Relaxed structures from a DFT study of interstitial O near the interface of amorphous HfO2 on amorphous InGaZnO4

They can include metastable forms and reference structures, such as a clean host or a free molecule. Learned potentials proposed many of the starting structures, and made any amorphous part.

A periodic cell (Ga20Hf40In20O161Zn20, charge +2), relaxed in r2SCAN:
261
Lattice="11 0 0 0 11 0 0 0 26.3517" pbc="T T T"
O 7.861 1.026 0.093
O 6.06 8.397 0.122
In 1.721 9.316 0.237
O 4.398 5.715 0.436
O 5.183 0.094 0.467
Ga 0.886 4.352 0.717
O 3.44 8.267 0.666
In 9.528 2.186 0.889
O 10.38 5.606 0.887
Zn 5.214 2.043 0.987
O 0.204 7.972 1.124
Zn 6.979 7.515 1.613
O 7.61 9.788 1.563
O 7.18 5.433 1.699
In 4.827 9.574 1.818
In 1.879 1.055 1.905
In 9.704 9.574 1.857
O 0.751 10.303 1.858
Zn 7.246 0.614 2.043
O 0.76 2.862 1.994
O 1.853 5.385 1.985
O 3.656 2.166 2.195
Ga 9.003 5.521 2.232
In 3.647 6.608 2.216
O 6.633 2.433 2.337
O 8.778 7.471 2.301
Ga 0.659 6.785 2.478
O 9.231 0.862 2.646
O 9.223 3.672 2.647
O 5.359 7.766 2.796
Zn 2.943 3.784 2.903
Zn 6.201 4.219 2.929
O 3.209 10.46 2.851
O 1.991 7.845 3.134
O 5.865 10.901 3.384
O 4.507 4.887 3.47
O 10.452 5.951 3.638
Ga 1.62 9.631 3.587
Zn 4.229 0.959 3.713
In 0.098 3.86 3.797
Zn 8.157 2.46 3.864
O 10.312 9.302 3.931
O 1.212 0.627 4.1
O 7.651 6.009 4.531
In 9.11 7.617 4.529
In 10.176 0.385 4.597
O 1.987 4.014 4.594
In 5.776 7.21 4.775
Ga 6.828 10.402 4.849
O 6.755 3.295 5.011
O 3.663 6.83 4.961
O 7.28 8.675 4.996
O 8.152 0.703 5.24
O 10.177 2.651 5.197
O 3.727 1.755 5.386
O 2.041 9.442 5.458
In 3.647 4.813 5.559
Ga 7.253 4.83 5.887
In 2.002 0.652 6.091
Zn 5.412 2.182 6.062
Ga 2.976 8.011 6.141
O 5.953 0.094 6.341
O 5.633 5.62 6.334
O 9.899 7.529 6.494
O 10.928 10.768 6.504
O 4.735 8.473 6.741
Zn 0.365 8.823 6.744
Ga 10.614 3.065 6.943
Ga 7.711 0.992 7.093
O 0.06 4.774 7.439
O 8.323 4.908 7.392
O 1.798 7.442 7.421
Ga 4.849 10.151 7.48
O 0.973 1.933 7.618
O 3.284 4.51 7.589
Ga 9.751 6.102 7.597
O 6.436 2.268 7.701
O 3.129 10.783 7.716
O 9.169 2.187 7.777
Zn 5.532 6.963 7.752
Zn 1.735 5.608 8.075
O 8.41 10.618 8.103
In 10.358 0.407 8.456
O 7.18 7.269 8.724
O 0.561 9.548 8.813
In 7.78 3.491 8.914
O 5.713 10.412 9.077
Zn 1.992 2.274 9.174
Ga 2.334 10.009 9.221
Ga 4.185 4.527 9.278
O 4.514 6.437 9.303
In 7.52 9.193 9.283
Zn 5.476 1.436 9.436
O 10.212 6.646 9.367
O 3.897 2.669 9.557
O 3.617 8.888 9.881
O 6.086 4.484 10.006
Ga 10.905 8.302 10.012
O 2.393 5.412 10.111
O 2.098 0.429 10.327
O 7.155 1.979 10.264
O 10.052 0.956 10.439
Ga 3.136 7.159 10.508
O 9.27 9.021 10.521
In 6.331 6.579 10.571
O 8.888 4.031 10.669
O 1.326 2.76 10.95
Ga 9.597 5.72 10.862
Ga 4.856 9.88 10.978
O 1.39 7.919 11.065
O 6.39 8.746 11.165
O 5.046 0.687 11.299
In 8.24 0.652 11.359
Zn 0.586 0.476 11.57
In 3.349 1.813 11.59
Ga 1.734 4.41 11.622
Zn 6.819 3.374 11.697
O 8.168 6.526 11.765
O 0.005 5.149 11.89
O 4.552 6.775 11.935
O 3.534 3.919 12.101
In 9.946 3.149 12.363
In 8.868 8.56 12.533
O 3.959 9.448 12.59
O 0.056 9.808 12.56
O 7.94 2.152 12.89
Ga 4.461 5.212 12.909
Ga 1.081 8.274 12.964
O 8.035 10.469 13.001
O 6.228 4.598 13.11
O 10.828 1.492 13.177
Zn 5.251 8.24 13.222
O 10.458 7.348 13.312
O 2.656 0.964 13.352
O 2.055 6.628 13.44
O 1.243 3.857 13.564
Zn 7.899 5.688 13.656
O 9.469 4.488 13.961
Zn 10.309 10.735 14.033
Hf 0.271 5.624 14.128
Zn 3.28 10.253 14.179
O 7.955 7.679 14.272
Hf 1.451 2.085 14.487
O 6.733 8.265 14.47
Hf 7.413 0.974 14.621
O 4.307 5.535 14.736
O 1.771 8.812 14.718
O 5.65 2.268 15.05
O 4.511 8.372 15.139
Hf 2.952 7.086 15.279
Hf 5.714 4.236 15.403
O 8.941 10.878 15.4
O 0.648 0.292 15.518
O 7.408 5.202 15.563
O 8.406 2.349 15.738
O 6.052 10.848 15.713
O 2.89 2.611 15.843
O 1.659 5.574 15.849
O 0.078 2.777 15.915
O 10.221 5.985 15.875
O 3.301 10.731 16.049
Hf 9.215 4.243 16.191
Hf 4.527 1.245 16.509
Hf 9.984 1.152 16.596
Hf 5.835 8.966 16.623
Hf 1.269 9.715 16.731
O 7.5 8.002 17.008
O 2.35 7.841 17.118
O 10.765 8.24 17.141
O 5.464 4.292 17.328
Hf 0.577 6.395 17.444
Hf 1.782 3.364 17.474
O 10.882 4.327 17.649
O 5.026 7.364 17.732
O 10.501 10.603 17.832
O 8.304 4.662 17.931
O 5.85 1.458 18.021
Hf 6.761 6.131 18.168
Hf 9.034 8.749 18.176
O 9.338 1.997 18.313
O 3.486 2.296 18.254
O 2.271 10.258 18.333
O 5.152 9.866 18.438
O 1.042 1.98 18.642
O 2.114 5.148 18.551
O 7.997 10.43 18.561
Hf 3.565 8.492 18.962
Hf 5.232 3.212 19.142
Hf 9.835 3.794 19.318
O 10.588 6.122 19.318
O 8.112 7.192 19.253
Hf 6.309 0.214 19.71
Hf 9.667 0.429 19.661
Hf 2.561 0.848 19.67
O 5.82 5.321 19.697
O 1.676 7.776 19.674
O 9.988 8.936 19.993
O 6.848 2.504 20.151
O 4.565 1.253 20.35
Hf 1.399 5.773 20.371
O 8.625 4.784 20.539
O 0.521 0.173 20.61
O 4.284 7.591 20.606
O 3.005 9.918 20.59
O 0.433 4.035 20.717
O 9.684 2.216 20.783
O 4.181 3.815 20.779
O 8.099 0.172 20.928
Hf 9.271 6.693 20.933
Hf 0.821 9.122 21.024
O 2.278 1.993 21.376
O 5.983 9.902 21.415
Hf 4.687 5.714 21.568
Hf 7.546 3.516 21.732
O 0.181 7.03 21.75
Hf 0.391 2.239 21.875
O 7.912 7.827 21.877
O 2.566 5.938 21.98
Hf 4.189 9.216 22.225
Hf 4.131 2.321 22.305
O 6.524 5.186 22.285
Hf 7.901 9.783 22.399
O 2.089 8.689 22.598
O 10.049 9.564 22.583
O 4.032 0.212 22.825
O 6.166 2.406 22.877
O 8.973 5.646 22.862
O 5.094 7.366 23.07
O 4.155 4.276 23.195
O 8.7 2.904 23.285
Hf 1.537 6.962 23.447
O 0.606 0.813 23.457
O 0.405 3.398 23.521
Hf 7.251 6.716 23.549
O 8.497 0.117 24.039
O 7.235 8.756 24.12
O 3.262 2.113 24.286
Hf 9.694 4.417 24.362
Hf 10.395 10.422 24.379
O 3.969 9.254 24.499
O 6.107 0.305 24.571
Hf 7.292 1.996 24.585
O 0.097 6.026 24.602
O 2.961 6.329 24.703
Hf 4.109 0.231 24.855
O 5.882 5.827 24.882
O 0.601 8.635 24.887
Hf 1.2 2.066 25.004
Hf 4.001 4.342 25.155
O 8.481 6.327 25.262
Hf 4.579 7.42 25.308
O 5.577 3.068 25.721
O 8.249 3.58 25.657
Hf 7.256 10.015 25.778
O 10.779 0.822 25.931
O 10.756 3.356 25.927
Hf 10.149 7.271 25.869
O 9.285 9.252 25.928
O 2.272 3.685 26.012
O 2.374 0.38 26.11
Zn 6.857 4.833 26.248

A periodic cell (Ga20Hf40In20O161Zn20, charge +2), relaxed in r2SCAN:
261
Lattice="11 0 0 0 11 0 0 0 26.3517" pbc="T T T"
O 7.865 1.01 0.082
O 6.075 8.383 0.114
In 1.733 9.297 0.244
O 4.413 5.699 0.442
O 5.189 0.082 0.461
Ga 0.894 4.34 0.716
O 3.456 8.254 0.668
In 9.529 2.179 0.884
O 10.387 5.591 0.898
Zn 5.225 2.032 0.989
O 0.211 7.961 1.125
Zn 6.987 7.505 1.617
O 7.612 9.781 1.559
O 7.187 5.421 1.71
In 4.836 9.566 1.819
In 1.887 1.048 1.909
In 9.713 9.577 1.852
O 0.763 10.294 1.851
Zn 7.258 0.607 2.038
O 0.768 2.853 1.991
O 1.862 5.375 1.982
O 3.668 2.158 2.193
Ga 9.009 5.512 2.244
In 3.657 6.597 2.224
O 6.654 2.428 2.328
O 8.788 7.465 2.291
Ga 0.667 6.773 2.478
O 9.249 0.838 2.62
O 9.231 3.659 2.648
O 5.371 7.761 2.795
O 3.217 10.451 2.846
Zn 2.954 3.772 2.91
Zn 6.205 4.207 2.944
O 1.999 7.837 3.125
O 5.872 10.904 3.37
O 4.511 4.881 3.472
O 10.457 5.945 3.639
Ga 1.623 9.622 3.581
Zn 4.23 0.948 3.716
In 0.109 3.854 3.793
Zn 8.167 2.464 3.874
O 10.324 9.302 3.918
O 1.222 0.633 4.087
O 7.658 6.02 4.538
In 9.123 7.624 4.527
In 10.19 0.387 4.586
O 1.994 4.017 4.593
In 5.784 7.223 4.781
Ga 6.837 10.412 4.839
O 6.754 3.31 5.001
O 3.67 6.836 4.953
O 7.293 8.687 4.979
O 8.16 0.724 5.21
O 10.185 2.658 5.196
O 3.729 1.751 5.383
O 2.051 9.445 5.44
In 3.641 4.826 5.569
Ga 7.255 4.839 5.893
In 2.008 0.643 6.088
Zn 5.412 2.19 6.058
Ga 2.988 8.025 6.134
O 5.959 0.111 6.321
O 5.628 5.62 6.332
O 9.91 7.546 6.484
O 10.947 10.771 6.484
O 4.755 8.486 6.715
Zn 0.382 8.828 6.775
Ga 10.625 3.088 6.943
Ga 7.726 1.016 7.071
O 8.322 4.924 7.398
O 1.819 7.461 7.421
O 0.056 4.797 7.454
Ga 4.857 10.165 7.468
O 0.986 1.95 7.604
O 3.264 4.513 7.595
Ga 9.747 6.13 7.598
O 6.444 2.281 7.691
Zn 5.532 6.976 7.74
O 3.122 10.741 7.704
O 9.171 2.206 7.756
O 8.436 10.628 8.047
Zn 1.729 5.635 8.103
In 10.379 0.424 8.427
O 7.177 7.287 8.695
O 0.558 9.577 8.821
In 7.787 3.497 8.919
Zn 2.046 2.265 9.143
O 5.733 10.441 9.05
In 7.544 9.215 9.232
Ga 4.183 4.54 9.276
O 4.493 6.447 9.277
Ga 2.347 9.996 9.253
Zn 5.498 1.426 9.425
O 10.201 6.72 9.354
O 3.939 2.68 9.545
O 3.663 8.916 9.945
O 6.075 4.496 10.02
O 2.369 5.421 10.129
Ga 10.851 8.385 10.069
O 2.179 0.478 10.28
O 7.148 1.999 10.27
O 10.075 1.012 10.383
Ga 3.144 7.166 10.517
O 8.911 4.023 10.649
In 6.31 6.603 10.556
O 9.234 9.127 10.58
Ga 9.562 5.744 10.796
O 1.376 2.753 10.95
O 1.422 8.003 10.981
Ga 4.911 9.873 11.03
O 6.462 8.777 11.098
O 5.074 0.69 11.305
In 8.306 0.703 11.337
Zn 0.644 0.757 11.515
In 3.402 1.856 11.578
Ga 1.702 4.412 11.645
Zn 6.765 3.428 11.7
O 8.127 6.47 11.673
O 10.941 5.175 11.883
O 4.538 6.799 11.912
O 3.518 3.945 12.107
In 9.776 3.29 12.514
In 8.482 8.508 12.501
O 0.36 10.085 12.52
O 4.183 9.488 12.731
Ga 1.11 8.443 12.845
O 7.901 2.222 12.888
Ga 4.443 5.256 12.899
O 10.411 7.572 12.972
O 7.95 10.548 12.971
O 10.766 1.64 13.206
O 6.177 4.596 13.192
O 1.998 6.76 13.339
O 2.66 1.105 13.367
Zn 5.442 8.261 13.388
O 1.201 4.021 13.6
Hf 0.16 5.886 13.948
Zn 7.729 5.882 13.864
O 7.157 7.712 13.878
Zn 10.345 10.757 13.936
O 9.421 4.653 14.138
Zn 3.249 10.382 14.129
Hf 1.41 2.22 14.455
Hf 7.377 0.936 14.58
O 4.129 5.481 14.733
O 1.831 8.896 14.69
O 5.612 2.253 15.042
O 9.801 6.987 15.243
Hf 2.918 7.162 15.207
O 4.674 8.198 15.234
O 8.971 10.869 15.3
Hf 5.598 4.224 15.396
O 0.67 0.333 15.509
O 8.372 2.317 15.723
O 7.29 5.174 15.742
O 1.296 5.926 15.743
O 6.075 10.822 15.706
O 2.84 2.66 15.878
O 0.05 2.77 15.956
O 3.347 10.729 16.047
Hf 9.152 4.138 16.249
O 9.748 6.239 16.397
Hf 9.975 1.107 16.543
Hf 4.505 1.272 16.519
Hf 5.817 9.008 16.715
Hf 1.348 9.776 16.695
O 7.517 8.092 16.919
O 2.467 7.868 17.112
O 10.898 8.334 17.238
O 5.312 4.196 17.325
Hf 1.732 3.329 17.524
O 10.882 4.423 17.582
Hf 0.702 6.529 17.627
O 10.482 10.639 17.84
O 5.098 7.363 17.859
O 5.823 1.428 18.033
O 8.286 4.549 17.998
Hf 6.757 6.075 18.129
Hf 9.045 8.739 18.145
O 9.357 2.044 18.256
O 3.435 2.225 18.273
O 2.267 10.273 18.347
O 5.128 9.868 18.502
O 2.132 5.126 18.555
O 8.002 10.416 18.576
O 0.99 2.026 18.755
Hf 3.574 8.473 18.993
Hf 5.195 3.18 19.152
O 8.121 7.144 19.17
Hf 9.875 3.829 19.318
O 10.605 6.045 19.374
Hf 9.651 0.49 19.615
O 1.644 7.691 19.596
Hf 6.309 0.218 19.749
Hf 2.552 0.818 19.704
O 5.847 5.244 19.676
O 9.979 8.787 19.996
O 6.826 2.45 20.149
O 4.545 1.237 20.376
Hf 1.43 5.717 20.448
O 0.468 0.131 20.609
O 8.652 4.774 20.564
O 4.264 7.551 20.633
O 2.98 9.873 20.6
O 9.662 2.243 20.764
O 4.133 3.81 20.781
O 0.469 4.005 20.759
O 8.121 0.161 20.93
Hf 9.273 6.705 20.921
Hf 0.782 9.087 21.027
O 2.26 1.947 21.416
O 5.98 9.9 21.43
Hf 4.704 5.685 21.587
Hf 7.556 3.482 21.704
O 0.207 6.987 21.759
O 7.877 7.812 21.845
Hf 0.369 2.205 21.886
O 2.588 5.928 22.035
Hf 4.178 9.192 22.247
Hf 4.123 2.304 22.32
O 6.544 5.16 22.277
Hf 7.904 9.761 22.388
O 2.073 8.676 22.594
O 10.07 9.517 22.573
O 4.027 0.188 22.833
O 6.166 2.383 22.864
O 8.996 5.677 22.881
O 5.101 7.351 23.081
O 4.174 4.257 23.206
O 8.699 2.898 23.273
O 0.604 0.788 23.459
O 0.4 3.372 23.523
Hf 7.264 6.698 23.549
Hf 1.536 6.963 23.487
O 8.511 0.097 24.022
O 7.266 8.735 24.116
O 3.267 2.093 24.291
Hf 9.695 4.407 24.357
Hf 10.398 10.398 24.378
O 3.966 9.232 24.5
O 6.115 0.282 24.562
Hf 7.287 1.985 24.578
O 0.103 6.005 24.624
O 2.965 6.316 24.725
Hf 4.113 0.213 24.861
O 5.893 5.806 24.88
O 0.611 8.61 24.892
Hf 1.201 2.047 25.008
Hf 4.014 4.327 25.168
O 8.477 6.303 25.286
Hf 4.592 7.399 25.316
O 5.585 3.042 25.712
O 8.255 3.561 25.651
Hf 7.266 10 25.773
O 10.778 0.803 25.923
O 10.762 3.345 25.927
Hf 10.145 7.251 25.885
O 9.294 9.239 25.93
O 2.278 3.668 26.011
O 2.377 0.364 26.108
Zn 6.884 4.835 26.25

A periodic cell (Ga20Hf40In20O161Zn20, charge +2), relaxed in r2SCAN:
261
Lattice="11 0 0 0 11 0 0 0 26.3517" pbc="T T T"
O 7.848 1.027 0.095
O 6.059 8.4 0.123
In 1.724 9.315 0.241
O 4.4 5.717 0.447
O 5.184 0.096 0.464
Ga 0.877 4.354 0.722
O 3.442 8.269 0.676
In 9.517 2.189 0.891
O 10.376 5.606 0.902
Zn 5.222 2.044 0.994
O 0.207 7.974 1.128
Zn 6.983 7.52 1.617
O 7.604 9.79 1.568
O 7.179 5.432 1.712
In 4.831 9.574 1.819
In 1.882 1.059 1.907
In 9.708 9.586 1.857
O 0.757 10.306 1.856
Zn 7.251 0.615 2.047
O 0.763 2.865 1.996
O 1.857 5.387 1.984
O 3.662 2.166 2.195
In 3.652 6.609 2.239
O 6.649 2.431 2.338
Ga 9 5.519 2.25
O 8.783 7.473 2.291
Ga 0.662 6.785 2.479
O 9.24 0.849 2.635
O 9.225 3.668 2.653
O 5.369 7.768 2.799
O 3.216 10.465 2.845
Zn 2.943 3.784 2.897
Zn 6.214 4.21 2.948
O 1.994 7.844 3.133
O 5.871 10.907 3.378
O 4.514 4.871 3.467
O 10.455 5.951 3.64
Ga 1.628 9.632 3.579
Zn 4.232 0.961 3.716
In 0.105 3.86 3.8
Zn 8.181 2.459 3.889
O 10.322 9.301 3.921
O 1.223 0.634 4.094
O 7.668 6.003 4.533
In 9.127 7.619 4.531
In 10.195 0.377 4.6
O 1.994 4.014 4.589
In 5.792 7.209 4.779
Ga 6.84 10.401 4.838
O 3.676 6.819 4.936
O 6.766 3.292 5.02
O 7.297 8.675 4.977
O 8.169 0.698 5.228
O 10.177 2.649 5.192
O 3.744 1.752 5.393
O 2.071 9.447 5.435
In 3.656 4.805 5.556
Ga 7.269 4.828 5.898
In 2.025 0.63 6.086
Zn 5.431 2.169 6.075
Ga 2.994 8.011 6.112
O 5.971 0.089 6.33
O 5.642 5.613 6.326
O 9.914 7.528 6.486
O 10.957 10.747 6.496
O 4.76 8.462 6.708
Zn 0.387 8.806 6.777
Ga 10.63 3.067 6.94
Ga 7.743 0.974 7.088
O 0.074 4.777 7.43
O 8.343 4.893 7.397
O 1.826 7.443 7.396
Ga 4.873 10.134 7.469
O 0.997 1.929 7.59
O 3.288 4.49 7.58
Ga 9.763 6.107 7.596
O 6.467 2.24 7.714
Zn 5.546 6.962 7.744
O 3.143 10.732 7.705
O 9.191 2.172 7.764
Zn 1.747 5.616 8.078
O 8.455 10.595 8.076
In 10.398 0.401 8.444
O 7.198 7.267 8.691
O 0.576 9.539 8.83
In 7.817 3.463 8.933
Zn 2.066 2.244 9.118
O 5.745 10.394 9.055
Ga 2.36 9.983 9.239
Ga 4.222 4.513 9.252
O 4.519 6.419 9.28
O 10.242 6.686 9.345
In 7.581 9.178 9.27
Zn 5.53 1.391 9.42
O 3.962 2.646 9.515
O 6.112 4.461 9.988
O 3.643 8.886 9.952
O 2.369 5.421 10.079
Ga 10.887 8.345 10.079
O 2.169 0.444 10.285
O 7.182 1.948 10.296
O 10.082 0.949 10.409
Ga 3.143 7.143 10.525
O 9.003 3.979 10.614
In 6.345 6.572 10.553
O 9.269 9.051 10.629
Ga 9.62 5.703 10.794
O 1.381 2.723 10.904
Ga 4.924 9.838 11.015
O 1.396 7.941 11.074
O 6.48 8.76 11.11
O 5.08 0.662 11.279
In 8.317 0.627 11.381
Zn 0.648 0.661 11.539
In 3.401 1.825 11.549
Ga 1.721 4.383 11.563
O 8.178 6.443 11.647
Zn 6.733 3.326 11.701
O 0.015 5.185 11.889
O 4.549 6.792 11.887
O 3.542 3.934 12.013
In 9.802 3.25 12.488
In 8.598 8.441 12.591
O 0.285 10.012 12.571
O 4.239 9.475 12.735
Ga 4.456 5.233 12.845
O 7.937 2.17 12.905
Ga 1.054 8.387 12.955
O 6.158 4.52 13.115
O 8.113 10.507 13.07
O 10.832 1.633 13.207
O 2.724 1.03 13.343
O 10.42 7.477 13.318
O 2.034 6.74 13.421
Zn 5.494 8.24 13.37
O 1.308 3.948 13.545
Zn 7.681 5.784 13.752
O 7.179 7.636 13.855
O 9.426 4.69 14.015
Hf 0.331 5.71 14.014
Zn 10.298 10.791 13.966
Zn 3.289 10.318 14.157
Hf 1.507 2.158 14.453
Hf 7.465 1.02 14.671
O 4.175 5.524 14.654
O 1.84 8.883 14.731
O 5.679 2.238 15.077
O 4.704 8.214 15.218
Hf 2.976 7.154 15.252
Hf 5.478 4.192 15.427
O 9.036 10.981 15.424
O 0.733 0.366 15.524
O 7.162 5.092 15.632
O 8.504 2.456 15.727
O 6.138 10.855 15.749
O 2.986 2.691 15.823
O 0.235 2.85 15.935
O 1.657 5.672 15.881
O 10.437 6.184 15.885
O 9.092 6.571 16.01
O 3.422 10.687 16.074
Hf 9.093 4.407 16.177
Hf 4.533 1.262 16.537
Hf 10.079 1.267 16.599
Hf 5.728 9.089 16.738
Hf 1.285 9.777 16.719
O 7.39 8.151 16.987
O 2.422 7.904 17.131
O 10.837 8.308 17.215
Hf 1.764 3.423 17.441
O 5.27 4.29 17.368
O 10.844 4.443 17.604
Hf 0.763 6.531 17.61
O 10.469 10.668 17.829
O 4.997 7.416 17.887
O 8.232 4.65 17.968
O 5.833 1.481 18.059
Hf 9.004 8.766 18.128
Hf 6.681 6.15 18.162
O 9.315 2.042 18.309
O 3.436 2.266 18.255
O 2.228 10.301 18.351
O 5.076 9.938 18.54
O 0.994 2.059 18.626
O 2.122 5.156 18.613
O 7.963 10.433 18.616
Hf 3.523 8.523 19.026
Hf 5.169 3.225 19.166
O 8.09 7.193 19.186
Hf 9.827 3.848 19.29
O 10.59 6.11 19.354
Hf 9.611 0.479 19.631
O 1.622 7.734 19.625
Hf 2.514 0.875 19.676
O 5.799 5.327 19.714
Hf 6.287 0.258 19.775
O 9.954 8.87 19.982
O 6.8 2.51 20.174
O 4.516 1.282 20.378
O 8.614 4.811 20.541
Hf 1.379 5.741 20.46
O 0.453 0.19 20.602
O 2.938 9.931 20.616
O 0.413 4.027 20.743
O 4.234 7.614 20.671
O 9.631 2.262 20.775
O 4.113 3.846 20.792
Hf 9.248 6.729 20.904
O 8.081 0.202 20.965
Hf 0.755 9.135 21.032
O 2.23 1.999 21.395
O 5.955 9.927 21.453
Hf 4.671 5.725 21.6
Hf 7.553 3.523 21.724
O 0.164 7.025 21.769
Hf 0.334 2.231 21.884
O 7.872 7.834 21.863
O 2.554 5.957 22.04
Hf 4.096 2.337 22.316
O 6.511 5.189 22.29
Hf 4.145 9.225 22.254
Hf 7.878 9.786 22.403
O 2.045 8.707 22.603
O 10.053 9.559 22.572
O 4.002 0.226 22.838
O 6.145 2.421 22.879
O 8.959 5.66 22.876
O 5.078 7.377 23.101
O 4.144 4.289 23.211
O 8.688 2.9 23.288
O 0.585 0.812 23.462
O 0.381 3.397 23.528
Hf 1.509 6.992 23.488
Hf 7.247 6.716 23.554
O 8.491 0.111 24.042
O 7.245 8.753 24.128
O 3.247 2.124 24.296
Hf 9.676 4.422 24.363
Hf 10.383 10.42 24.384
O 3.942 9.263 24.51
O 6.099 0.302 24.564
Hf 7.268 2.006 24.581
O 0.077 6.028 24.623
O 2.939 6.346 24.735
Hf 4.098 0.244 24.865
O 5.869 5.824 24.888
O 0.589 8.632 24.898
Hf 1.182 2.071 25.007
Hf 3.993 4.345 25.17
O 8.46 6.326 25.286
Hf 4.57 7.424 25.317
O 5.564 3.061 25.72
O 8.232 3.583 25.656
Hf 7.251 10.02 25.779
O 10.765 0.82 25.93
O 10.742 3.359 25.935
Hf 10.129 7.269 25.892
O 9.279 9.256 25.94
O 2.258 3.69 26.015
O 2.364 0.385 26.113
Zn 6.86 4.851 26.255
